Computed values

Within r2SCAN + spin-orbit coupling, NaBa₄CuO₄(CO₃)₂ in I4̄2m, No. 121 is found to have an intrinsic charge-carrier density (ni, 900 K) of 3e+16 cm⁻³.
Within r2SCAN+U, CaCoSi₄O₁₀ in Ccce, No. 68 is found to have a 1D u_rms(Ca) at 0 K of 0.050 Å, a 1D u_rms(Co) at 0 K of 0.043 Å, a 1D u_rms(Si) at 0 K of 0.042 Å and a 1D u_rms(O) at 0 K of 0.064 Å.
Electrons in Ba3CaGe2O8 in P-3m1 was studied in HSE06 + spin-orbit coupling, where its S (300 K, doping 1e+18 cm⁻³) equals -375 μV K⁻¹, its S (300 K, doping 1e+19 cm⁻³) equals -187 μV K⁻¹ and its S (300 K, doping 1e+20 cm⁻³) equals -56 μV K⁻¹.
Within r2SCAN meta-GGA, La₃WO₆Cl₃ in P6₃/m, No. 176 (evaluated at temperature T = 300 K) is found to have a median velocity of phonons carrying heat along the best-conducting direction of 2.0 km s⁻¹ and a median lifetime of phonons carrying heat along the best-conducting direction of 6.3 ps.
LaGa₃(BO₃)₄ in R32, No. 155 (evaluated at temperature T = 600 K) was studied in r2SCAN meta-GGA, where its phonon frequency at which cumulative κ_lat reaches 50% of the total equals 84 cm-1 and its phonon frequency at which cumulative κ_lat reaches 90% of the total equals 255 cm-1.
Al₄Cr₂O₉ in P3̄c1, No. 165 (evaluated at temperature T = 300 K) was studied in r2SCAN+U, where its κL,a equals 28 W m-1 K-1, its κL along b equals 28 W m-1 K-1 and its lattice thermal conductivity along the c axis equals 28 W m-1 K-1.
Within r2SCAN+rVV10, gold(I) fluoride in Pnma, No. 62 (evaluated at temperature T = 600 K) is found to have a κ-weighted median phonon group velocity for transport along the least conductive direction of 0.75 km s⁻¹ and a median heat-carrier lifetime in the least thermally conductive direction of 4.3 ps.
Within r2SCAN+rVV10, Tm₂MgSe₄ in Fd3̄m, No. 227 is found to have a phonon contribution to the Helmholtz free energy (T = 50 K) of 26 meV atom⁻¹, a phonon contribution to the Helmholtz free energy (T = 100 K) of 21 meV atom⁻¹, a phonon contribution to the Helmholtz free energy (T = 200 K) of -2 meV atom⁻¹, a phonon contribution to the Helmholtz free energy (T = 298 K) of -36 meV atom⁻¹, a phonon contribution to the Helmholtz free energy (T = 600 K) of -184 meV atom⁻¹ and a phonon contribution to the Helmholtz free energy (T = 1000 K) of -439 meV atom⁻¹.
Within r2SCAN meta-GGA, BaNd₂ZnO₅ in I4/mcm, No. 140 is found to have a frequency ω of the strongest infrared-active mode of 181 cm-1, an integrated intensity of the strongest infrared absorption band of 1637 km/mol, an IR intensity summed over all modes of 6991 km/mol and a highest polar LO phonon frequency of 657 cm-1.
BaSr₂CaTe₄ in P2/m, No. 10 was studied in r2SCAN+rVV10, where its rms displacement of Ba along the a axis at 298 K equals 0.105 Å, its Ba rms displacement from equilibrium along b, ⟨u_b²⟩^(1/2), at 298 K equals 0.103 Å, its √⟨u_c²⟩ of Ba at 298 K equals 0.107 Å, its rms displacement of Sr along the a axis at 298 K equals 0.111 Å, its Sr rms displacement from equilibrium along b, ⟨u_b²⟩^(1/2), at 298 K equals 0.109 Å and its √⟨u_c²⟩ of Sr at 298 K equals 0.112 Å.
SrLaMnSnO₆ in P1, No. 1 was studied in r2SCAN+U and HSE06, where its maximum longitudinal piezoelectric modulus e equals 0.46 C m⁻², its largest longitudinal piezoelectric modulus d equals 2.2 pC/N, its highest shear-mode piezoelectric charge coefficient equals 3.2 pC/N, its magnitude of the hydrostatic piezoelectric coefficient dh equals 1.1 pC/N, its maximum g33 over all directions equals 12.8 mV m/N and its maximum k_t² equals 0.5 %.
FeGaF₆ in R3̄, No. 148 (evaluated at temperature T = 600 K) was studied in r2SCAN+U, where its single-grain lattice thermal conductivity κl (a axis, 100 nm grain) equals 3.3 W m-1 K-1, its κL along b in a single 100 nm grain equals 3.3 W m-1 K-1 and its c-axis κph within one 100 nm crystallite equals 4.4 W m-1 K-1.
Ca₂ZnPN in P2₁/m, No. 11 was studied in r2SCAN meta-GGA, where its static k value equals 16.1.
Cd₂Sn₂SbP₃ in C2, No. 5 was studied in r2SCAN + spin-orbit coupling (remark: The undoped crystal's own electrons and holes change the coefficient by 10 μV/K or more up to 10¹⁸ per cm³ at 600 K and up to 10¹⁹ at 900 K, and the second set's often at heavier doping and lower temperature too. Those values, of which some even have their sign reversed, hang on the gap, and on giving electrons and holes the same relaxation time. r2SCAN usually makes a gap too narrow. HSE06 gives these bands a gap of 0.79 eV), where its Seebeck coefficient S (undoped, DOS scattering, 300 K) equals -735 μV K⁻¹, its Seebeck coefficient S (undoped, DOS scattering, 600 K) equals -354 μV K⁻¹ and its Seebeck coefficient S (undoped, DOS scattering, 900 K) equals -224 μV K⁻¹.
Within r2SCAN+U, CsFe₃(SeO₃)₂F₆ in P3̄m1, No. 164 is found to have a phonon cutoff frequency of 840 cm-1, a highest Γ-point LO phonon wavenumber of 840 cm-1, a centroid of the phonon DOS of 314 cm-1, a Debye characteristic temperature from the first moment of the phonon spectrum of 603 K, a largest gap in the phonon spectrum of 56 cm-1 and a ZPVE of 58.5 meV atom⁻¹.
Within r2SCAN + spin-orbit coupling, platinum disulfide in R3̄m, No. 166 (remark: The undoped crystal's own electrons and holes change the coefficient by 10 μV/K or more up to 10¹⁸ per cm³ at 900 K, and the second set's often at heavier doping and lower temperature too. Those values hang on the gap, and on giving electrons and holes the same relaxation time. r2SCAN usually makes a gap too narrow. HSE06 gives these bands a gap of 1.77 eV) is found to have an undoped conductivity σ along lattice vector a divided by scattering time τ at 600 K of 0.00035 ×10¹⁸ per Ω m s, an undoped conductivity σ along lattice vector a divided by scattering time τ at 900 K of 0.030 ×10¹⁸ per Ω m s, a σc/τ (undoped, 600 K) of 0.00022 ×10¹⁸ per Ω m s and a σc/τ (undoped, 900 K) of 0.018 ×10¹⁸ per Ω m s.